Relaxed structures from a DFT study of Al on Cd's site at the Cd core of the Frank partial of interstitial type in CdTe (F-43m)

They can include metastable forms and reference structures, such as a clean host or a free molecule. Learned potentials proposed many of the starting structures, and made any amorphous part.

The defect in the dipole's cell (AlCd311Te312, charge -1), relaxed in r2SCAN:
624
Lattice="24.1519 -24.6526 0.0031 23.9229 24.6526 -0.1369 0 0 18.5481" pbc="T T T"
Te 33.528 3.483 -0.068
Te 19.866 7.132 -0.052
Te 28.04 7.096 -0.08
Cd 22.591 8.009 -0.066
Cd 30.705 8.138 -0.109
Te 22.673 10.864 -0.085
Cd 25.367 11.794 -0.101
Cd 17.414 12.184 -0.067
Te 17.386 15.015 -0.093
Te 27.924 -15.621 -0.029
Cd 30.615 -14.774 -0.024
Te 14.691 -12.523 0
Te 30.627 -11.96 -0.025
Te 22.637 -11.825 -0.03
Cd 33.4 -11.37 -0.023
Cd 17.257 -11.259 -0.016
Cd 25.305 -10.844 -0.032
Te 33.359 -8.522 -0.024
Te 17.362 -8.414 -0.012
Cd 12.052 -8.165 0.017
Te 25.347 -8.006 -0.031
Cd 36.143 -7.998 -0.015
Cd 19.94 -7.167 -0.024
Cd 28.052 -7.097 -0.029
Te 12.22 -5.337 0.046
Cd 6.759 -5.102 0.007
Te 36.085 -5.137 0.022
Te 19.97 -4.307 -0.02
Te 28.132 -4.248 -0.026
Cd 30.878 -3.396 -0.01
Cd 22.647 -3.309 -0.024
Te 6.702 -2.283 -0.006
Te 22.622 -0.452 -0.028
Te 31.015 -0.514 -0.019
Cd 17.058 0.304 -0.025
Cd 25.348 0.454 -0.014
Te 17.018 3.315 0.028
Te 25.313 3.311 -0.042
Cd 19.747 4.246 -0.025
Cd 28.039 4.234 -0.042
Te 11.858 8.543 0.03
Cd 14.7 8.753 -0.02
Te 14.642 11.618 -0.034
Cd 33.766 0.554 0.105
Cd 11.824 5.785 0.296
Cd 37.709 1.908 1.35
Cd 40.447 -1.373 2.04
Te 8.073 1.55 2.006
Te 43.077 -2.341 2.116
Cd 13.669 -1.038 2.097
Cd 45.482 2.392 2.126
Cd 34.566 8.692 2.14
Cd 24.102 23.227 2.145
Te 40.238 -5.815 2.196
Cd 42.985 -5.148 2.18
Te 16.007 -4.687 2.238
Cd 8.052 -1.247 2.224
Te 40.412 1.419 2.183
Cd 5.372 2.39 2.176
Te 12.858 4.099 2.239
Te 37.41 4.564 2.208
Cd 39.982 5.767 2.15
Te 32.086 7.253 2.219
Cd 26.666 8.017 2.241
Te 26.725 10.872 2.218
Te 34.688 11.542 2.174
Cd 21.372 11.863 2.236
Cd 29.384 11.913 2.198
Te 21.406 14.703 2.212
Te 29.447 14.768 2.187
Cd 24.096 15.604 2.198
Cd 16.082 16.02 2.227
Cd 32.037 15.967 2.183
Te 24.096 18.438 2.174
Cd 26.747 19.422 2.176
Te 24.195 -23.256 2.267
Te 21.381 -19.446 2.285
Cd 24.004 -18.428 2.284
Te 16.019 -16.066 2.306
Te 31.922 -15.759 2.284
Te 23.956 -15.603 2.286
Cd 18.611 -14.902 2.295
Cd 26.613 -14.641 2.283
Te 34.688 -12.37 2.322
Te 18.659 -12.07 2.3
Cd 13.29 -11.753 2.321
Te 26.624 -11.815 2.289
Cd 29.326 -10.951 2.291
Cd 21.27 -10.927 2.291
Te 37.435 -9.088 2.299
Te 21.316 -8.081 2.292
Te 29.347 -8.12 2.292
Cd 15.946 -7.545 2.276
Cd 32.1 -7.406 2.291
Cd 23.987 -7.079 2.291
Te 8.217 -5.854 2.303
Te 32.121 -4.545 2.303
Te 24.04 -4.231 2.288
Cd 18.566 -3.403 2.3
Cd 26.751 -3.311 2.291
Te 2.82 -2.396 2.311
Te 18.507 -0.518 2.3
Te 26.786 -0.458 2.285
Cd 29.538 0.417 2.27
Cd 21.213 0.465 2.289
Te 21.167 3.329 2.291
Te 29.451 3.297 2.268
Cd 23.909 4.221 2.28
Cd 32.12 4.359 2.269
Cd 15.649 4.575 2.27
Te 5.047 5.201 2.266
Cd 7.694 6.088 2.274
Te 23.96 7.077 2.254
Te 15.843 7.492 2.286
Cd 18.595 8.212 2.267
Te 18.644 11.072 2.253
Cd 13.347 12.708 2.285
Te 13.427 -8.913 2.354
Cd 10.796 -4.602 2.36
Cd 34.918 -3.961 2.391
Te 34.78 -1.051 2.442
Cd 10.538 9.461 2.381
Te 10.866 -1.764 2.451
Cd 36.953 -0.06 3.983
Te 39.017 -2.048 4.374
Cd 44.36 -1.42 4.442
Cd 25.497 -22.244 4.541
Cd 38.919 -4.838 4.514
Te 3.997 1.441 4.475
Te 44.288 1.388 4.461
Cd 8.97 2.356 4.535
Cd 35.857 5.088 4.543
Te 41.396 5.074 4.481
Cd 11.783 5.462 4.45
Te 35.957 7.94 4.471
Cd 30.704 8.155 4.538
Cd 38.492 9.277 4.483
Te 30.751 11.025 4.522
Cd 25.372 11.802 4.536
Cd 33.296 12.335 4.497
Te 25.422 14.649 4.516
Te 17.369 14.989 4.548
Cd 20.11 15.702 4.528
Cd 28.081 15.653 4.506
Te 20.119 18.524 4.501
Te 28.097 18.494 4.486
Cd 22.8 19.415 4.494
Te 22.84 22.244 4.463
Te 25.296 -19.419 4.594
Cd 20.081 -18.523 4.616
Cd 27.932 -18.446 4.588
Te 20.009 -15.712 4.615
Te 27.918 -15.628 4.596
Cd 30.605 -14.774 4.585
Cd 22.636 -14.655 4.609
Te 14.698 -12.534 4.629
Te 30.625 -11.958 4.608
Te 22.634 -11.824 4.613
Cd 33.388 -11.328 4.637
Cd 17.251 -11.237 4.607
Cd 25.304 -10.849 4.611
Te 9.501 -9.475 4.643
Te 33.361 -8.491 4.619
Te 17.344 -8.39 4.595
Te 25.342 -8.012 4.612
Cd 36.155 -8.001 4.632
Cd 19.936 -7.18 4.61
Cd 28.047 -7.107 4.615
Cd 6.789 -5.071 4.6
Te 19.98 -4.32 4.599
Te 28.109 -4.261 4.617
Cd 14.69 -3.942 4.629
Cd 30.857 -3.433 4.619
Cd 22.654 -3.308 4.602
Te 6.816 -2.241 4.566
Cd 4.129 -1.378 4.604
Te 22.643 -0.453 4.595
Cd 17.105 0.402 4.625
Cd 25.375 0.452 4.603
Cd 41.635 2.274 4.573
Te 25.32 3.309 4.596
Te 33.547 3.345 4.56
Te 16.972 3.355 4.587
Cd 19.729 4.248 4.599
Cd 28.047 4.223 4.585
Te 8.972 5.161 4.598
Te 19.865 7.134 4.588
Te 28.046 7.089 4.555
Cd 22.592 8.009 4.573
Te 11.842 8.305 4.634
Cd 14.652 8.722 4.589
Te 22.68 10.866 4.553
Te 14.604 11.584 4.606
Cd 17.38 12.154 4.568
Cd 12.028 -8.119 4.672
Te 12.134 -5.284 4.747
Te 36.11 -5.14 4.693
Te 14.58 -1.085 4.685
Te 30.847 -0.546 4.654
Cd 33.563 0.372 4.681
Te 11.712 1.757 4.939
Cd 11.549 -1.102 5.078
Cd 37.71 1.992 5.522
Cd 40.469 -1.371 6.68
Te 40.231 -5.818 6.84
Cd 42.975 -5.148 6.822
Te 43.089 -2.34 6.771
Te 7.668 1.396 6.797
Te 40.259 1.409 6.838
Cd 45.557 2.38 6.762
Te 37.392 4.479 6.831
Cd 39.926 5.767 6.774
Te 32.091 7.213 6.845
Cd 34.549 8.692 6.795
Te 34.684 11.537 6.817
Cd 29.383 11.913 6.844
Te 21.406 14.703 6.847
Te 29.439 14.766 6.829
Cd 24.096 15.606 6.832
Cd 32.024 15.974 6.821
Te 24.11 18.441 6.81
Cd 26.764 19.428 6.801
Cd 24.117 23.241 6.771
Te 24.278 -23.239 6.889
Te 21.398 -19.457 6.928
Te 29.202 -19.403 6.919
Cd 24.015 -18.427 6.912
Te 16.002 -16.066 6.942
Te 31.906 -15.717 6.916
Te 23.97 -15.603 6.923
Cd 18.595 -14.896 6.925
Cd 26.63 -14.642 6.921
Te 34.694 -12.41 6.933
Te 18.644 -12.061 6.93
Cd 13.294 -11.775 6.947
Te 26.637 -11.813 6.927
Cd 21.26 -10.928 6.931
Cd 29.339 -10.94 6.927
Te 21.308 -8.081 6.932
Te 29.373 -8.105 6.93
Cd 15.974 -7.608 6.942
Cd 32.123 -7.356 6.934
Cd 23.98 -7.078 6.929
Te 8.159 -5.847 6.949
Te 16.093 -4.757 6.929
Te 32.163 -4.492 6.94
Te 24.026 -4.23 6.929
Cd 18.611 -3.388 6.917
Cd 26.738 -3.314 6.934
Te 2.841 -2.387 6.906
Te 18.55 -0.511 6.919
Te 26.755 -0.461 6.944
Cd 21.242 0.471 6.909
Cd 5.062 2.442 6.873
Te 21.159 3.335 6.917
Te 29.449 3.299 6.91
Cd 23.901 4.223 6.908
Cd 32.14 4.308 6.87
Cd 7.712 6.145 6.905
Te 23.964 7.078 6.89
Te 15.818 7.477 6.92
Cd 26.669 8.017 6.87
Cd 18.588 8.21 6.905
Cd 10.541 9.401 6.924
Te 26.724 10.871 6.854
Te 18.637 11.069 6.889
Cd 21.368 11.862 6.868
Cd 13.343 12.71 6.931
Cd 16.082 16.017 6.867
Te 37.433 -9.086 6.95
Te 13.439 -8.938 6.967
Cd 34.953 -3.834 6.997
Cd 8.067 -1.416 6.951
Te 34.935 -0.897 6.988
Cd 29.492 0.426 6.986
Cd 15.913 4.528 6.978
Cd 10.692 -4.527 7.082
Te 12.981 4.706 7.104
Te 10.742 -1.755 7.594
Te 12.009 2.122 7.651
Cd 37.059 0.047 8.667
Te 14.539 -0.921 8.824
Cd 9.217 2.515 8.801
Te 39.009 -2.061 8.997
Cd 44.36 -1.417 9.107
Te 44.271 1.393 9.064
Te 41.379 5.084 9.094
Te 35.971 7.921 9.103
Cd 38.493 9.286 9.129
Cd 33.291 12.331 9.138
Cd 28.066 15.645 9.145
Te 20.13 18.54 9.139
Te 28.065 18.482 9.132
Cd 22.813 19.429 9.125
Te 22.848 22.258 9.095
Cd 25.452 -22.227 9.245
Te 25.291 -19.405 9.237
Cd 20.069 -18.52 9.238
Cd 27.926 -18.431 9.24
Te 20.003 -15.708 9.242
Te 27.928 -15.615 9.245
Cd 22.634 -14.659 9.239
Te 30.634 -11.947 9.249
Te 22.638 -11.827 9.245
Cd 25.307 -10.847 9.243
Te 33.364 -8.5 9.248
Te 25.349 -8.008 9.245
Cd 28.055 -7.103 9.247
Cd 38.905 -4.854 9.159
Cd 14.667 -3.765 9.159
Cd 22.645 -3.31 9.25
Te 22.616 -0.453 9.245
Cd 17.059 0.303 9.247
Cd 33.664 0.426 9.241
Te 3.931 1.427 9.227
Cd 41.614 2.285 9.153
Te 25.311 3.312 9.23
Te 33.548 3.371 9.206
Cd 19.747 4.246 9.247
Cd 28.037 4.234 9.217
Cd 35.87 5.067 9.182
Te 9.054 5.254 9.214
Te 19.865 7.132 9.222
Te 28.041 7.095 9.192
Cd 22.589 8.01 9.205
Cd 30.712 8.123 9.167
Te 22.672 10.865 9.189
Te 30.755 11 9.156
Te 14.648 11.613 9.234
Cd 25.364 11.795 9.171
Cd 17.418 12.189 9.213
Te 25.41 14.641 9.153
Te 17.387 15.02 9.193
Cd 20.13 15.719 9.167
Cd 30.619 -14.763 9.251
Te 14.686 -12.526 9.276
Cd 33.406 -11.352 9.253
Cd 17.252 -11.261 9.259
Te 9.502 -9.481 9.271
Te 17.36 -8.415 9.263
Cd 12.052 -8.168 9.292
Cd 36.14 -7.956 9.26
Cd 19.937 -7.168 9.251
Te 12.221 -5.34 9.32
Cd 6.758 -5.101 9.281
Te 36.085 -5.081 9.317
Te 19.968 -4.308 9.255
Te 28.123 -4.253 9.25
Cd 30.866 -3.414 9.253
Te 6.698 -2.282 9.269
Cd 4.035 -1.393 9.257
Te 30.929 -0.53 9.304
Cd 25.338 0.457 9.251
Te 17.018 3.313 9.301
Te 11.86 8.544 9.304
Cd 14.702 8.749 9.252
Cd 11.825 5.786 9.569
Cd 37.733 1.998 10.331
Cd 40.426 -1.297 11.274
Te 8.076 1.551 11.278
Te 43.036 -2.323 11.42
Cd 13.67 -1.038 11.37
Cd 5.376 2.393 11.446
Cd 45.486 2.399 11.386
Cd 39.95 5.753 11.421
Cd 34.561 8.676 11.426
Te 24.096 18.44 11.45
Cd 24.095 23.229 11.431
Te 24.196 -23.254 11.537
Te 37.448 -9.094 11.547
Te 40.232 -5.788 11.493
Cd 42.984 -5.136 11.457
Te 16.006 -4.689 11.513
Cd 8.054 -1.246 11.495
Te 40.331 1.463 11.498
Te 29.436 3.305 11.543
Te 12.859 4.099 11.512
Cd 32.128 4.301 11.523
Te 37.384 4.52 11.505
Cd 15.65 4.573 11.544
Te 5.05 5.204 11.539
Cd 7.697 6.091 11.547
Te 23.957 7.078 11.526
Te 32.094 7.204 11.486
Cd 26.662 8.018 11.51
Cd 18.595 8.212 11.541
Te 26.723 10.872 11.489
Te 18.645 11.073 11.531
Te 34.687 11.528 11.453
Cd 21.373 11.865 11.51
Cd 29.382 11.912 11.467
Cd 13.353 12.701 11.548
Te 21.407 14.705 11.488
Te 29.446 14.766 11.458
Cd 24.096 15.605 11.473
Cd 16.091 16.041 11.514
Cd 32.036 15.967 11.454
Cd 26.746 19.424 11.451
Te 21.386 -19.441 11.557
Cd 24.01 -18.42 11.555
Te 16.009 -16.078 11.579
Te 31.925 -15.755 11.558
Te 23.964 -15.595 11.56
Cd 18.602 -14.909 11.566
Cd 26.621 -14.628 11.557
Te 34.692 -12.364 11.595
Te 18.655 -12.075 11.573
Cd 13.288 -11.759 11.6
Te 26.641 -11.8 11.563
Cd 21.267 -10.93 11.563
Cd 29.344 -10.923 11.564
Te 13.426 -8.918 11.63
Te 21.315 -8.084 11.566
Te 29.384 -8.088 11.566
Cd 15.944 -7.547 11.552
Cd 32.142 -7.353 11.566
Cd 23.986 -7.082 11.564
Te 8.218 -5.855 11.574
Cd 10.797 -4.602 11.633
Te 32.181 -4.478 11.573
Te 24.036 -4.234 11.563
Cd 18.564 -3.404 11.574
Cd 26.747 -3.318 11.568
Te 2.813 -2.393 11.589
Te 18.505 -0.519 11.575
Te 26.751 -0.463 11.567
Cd 29.474 0.439 11.574
Cd 21.21 0.465 11.563
Te 21.165 3.328 11.564
Cd 23.905 4.222 11.551
Te 15.845 7.49 11.559
Cd 34.96 -3.793 11.657
Te 10.868 -1.764 11.724
Cd 10.541 9.465 11.654
Te 35.106 -0.848 11.787
Te 38.991 -2.001 13.672
Cd 44.34 -1.413 13.74
Te 4.002 1.443 13.745
Te 44.309 1.394 13.73
Te 41.397 5.081 13.743
Cd 11.784 5.462 13.723
Te 22.82 22.246 13.744
Cd 25.504 -22.238 13.807
Cd 38.891 -4.838 13.813
Te 6.821 -2.241 13.838
Al 36.848 -0.414 13.844
Cd 41.67 2.286 13.841
Cd 8.969 2.357 13.808
Te 33.526 3.324 13.848
Te 28.041 7.095 13.826
Te 35.959 7.914 13.752
Cd 22.591 8.008 13.848
Cd 30.704 8.145 13.792
Cd 38.493 9.267 13.762
Te 22.68 10.864 13.826
Te 30.751 11.017 13.787
Cd 25.372 11.8 13.809
Cd 17.38 12.16 13.844
Cd 33.292 12.335 13.768
Te 25.424 14.647 13.788
Te 17.371 14.998 13.83
Cd 20.113 15.707 13.805
Cd 28.082 15.652 13.777
Te 20.118 18.53 13.776
Te 28.1 18.493 13.757
Cd 22.803 19.416 13.771
Te 25.299 -19.415 13.865
Cd 20.081 -18.516 13.885
Cd 27.936 -18.443 13.86
Te 20.009 -15.707 13.886
Te 27.92 -15.625 13.869
Cd 30.606 -14.772 13.857
Cd 22.638 -14.652 13.881
Te 14.697 -12.543 13.905
Te 30.624 -11.955 13.881
Te 22.637 -11.822 13.885
Cd 33.386 -11.331 13.91
Cd 17.25 -11.242 13.882
Cd 25.307 -10.848 13.883
Te 9.499 -9.475 13.914
Te 33.358 -8.491 13.894
Te 17.343 -8.394 13.869
Cd 12.027 -8.12 13.946
Cd 36.156 -8.053 13.873
Te 25.346 -8.01 13.885
Cd 19.934 -7.183 13.884
Cd 28.052 -7.111 13.887
Te 36.106 -5.185 13.881
Cd 6.791 -5.071 13.872
Te 19.978 -4.322 13.873
Te 28.112 -4.262 13.892
Cd 14.689 -3.942 13.903
Cd 30.862 -3.46 13.897
Cd 22.652 -3.31 13.878
Cd 4.136 -1.375 13.874
Te 30.811 -0.565 13.925
Te 22.634 -0.454 13.873
Cd 17.104 0.403 13.9
Cd 33.473 0.363 13.883
Cd 25.36 0.456 13.892
Te 25.311 3.311 13.871
Te 16.971 3.355 13.863
Cd 19.728 4.247 13.873
Cd 28.032 4.232 13.863
Cd 35.843 5.064 13.851
Te 8.973 5.161 13.871
Te 19.865 7.132 13.862
Te 11.844 8.305 13.906
Cd 14.654 8.72 13.862
Te 14.607 11.582 13.875
Te 12.133 -5.285 14.021
Te 14.58 -1.085 13.959
Te 11.711 1.758 14.213
Cd 11.55 -1.101 14.35
Cd 37.704 1.852 14.815
Te 35.202 -1.06 15.928
Cd 45.58 2.391 16.029
Cd 39.908 5.729 16.038
Cd 24.128 23.242 16.035
Te 40.222 -5.792 16.127
Cd 42.976 -5.146 16.098
Te 43.03 -2.334 16.05
Cd 40.412 -1.338 16.068
Te 7.667 1.396 16.071
Te 40.289 1.437 16.105
Cd 5.06 2.442 16.147
Cd 32.11 4.338 16.142
Te 37.4 4.38 16.087
Te 32.083 7.235 16.111
Cd 26.668 8.018 16.146
Cd 34.551 8.698 16.066
Te 26.724 10.872 16.128
Te 34.682 11.541 16.088
Cd 21.369 11.859 16.141
Cd 29.383 11.911 16.109
Te 21.409 14.7 16.119
Te 29.44 14.765 16.1
Cd 24.1 15.603 16.106
Cd 16.077 16.036 16.142
Cd 32.023 15.976 16.092
Te 24.115 18.438 16.081
Cd 26.77 19.426 16.073
Te 24.295 -23.239 16.156
Te 21.402 -19.45 16.195
Te 29.201 -19.403 16.192
Cd 24.019 -18.424 16.184
Te 15.999 -16.095 16.215
Te 31.906 -15.719 16.188
Te 23.971 -15.6 16.196
Cd 18.587 -14.908 16.198
Cd 26.631 -14.642 16.195
Te 34.696 -12.413 16.204
Te 18.642 -12.07 16.203
Cd 13.294 -11.775 16.221
Te 26.636 -11.813 16.201
Cd 21.257 -10.931 16.204
Cd 29.337 -10.943 16.203
Te 37.434 -9.095 16.209
Te 13.439 -8.938 16.24
Te 21.308 -8.083 16.204
Te 29.371 -8.107 16.205
Cd 15.974 -7.609 16.215
Cd 32.122 -7.366 16.219
Cd 23.979 -7.078 16.201
Te 8.159 -5.846 16.221
Te 16.092 -4.758 16.203
Te 32.17 -4.5 16.22
Te 24.028 -4.229 16.202
Cd 34.98 -3.967 16.206
Cd 18.61 -3.389 16.192
Cd 26.741 -3.313 16.214
Te 2.849 -2.389 16.175
Cd 8.069 -1.415 16.224
Te 18.548 -0.511 16.195
Te 26.76 -0.459 16.218
Cd 21.24 0.471 16.19
Te 21.158 3.334 16.193
Te 29.435 3.304 16.183
Cd 23.899 4.223 16.188
Cd 7.712 6.143 16.179
Te 23.963 7.079 16.165
Te 15.818 7.478 16.196
Cd 18.588 8.208 16.179
Cd 10.541 9.398 16.196
Te 18.638 11.067 16.161
Cd 13.347 12.702 16.2
Cd 29.494 0.435 16.289
Cd 15.912 4.53 16.254
Cd 10.692 -4.525 16.355
Te 12.98 4.706 16.378
Te 10.744 -1.754 16.868
Te 12.008 2.122 16.925
Te 14.539 -0.919 18.099
Cd 9.215 2.514 18.076
Te 38.894 -2.01 18.331
Cd 36.723 -0.005 18.283
Te 44.307 1.392 18.328
Cd 14.667 -3.763 18.433
Cd 44.375 -1.419 18.35
Cd 41.663 2.31 18.405
Cd 35.892 5.081 18.429
Te 41.388 5.097 18.36
Te 35.983 7.931 18.367
Cd 38.504 9.29 18.4
Te 30.752 11.013 18.427
Cd 33.289 12.34 18.408
Te 25.412 14.639 18.428
Cd 28.069 15.642 18.418
Cd 20.13 15.713 18.437
Te 20.134 18.534 18.405
Te 28.067 18.479 18.406
Cd 22.817 19.425 18.395
Te 22.86 22.254 18.355
Cd 25.451 -22.229 18.523
Te 25.286 -19.407 18.512
Cd 20.079 -18.513 18.509
Cd 27.923 -18.437 18.514
Te 20.005 -15.703 18.515
Cd 22.636 -14.656 18.512
Te 9.501 -9.473 18.543
Cd 38.9 -4.808 18.45
Cd 4.04 -1.393 18.528
Te 3.931 1.426 18.502
Te 9.052 5.253 18.489
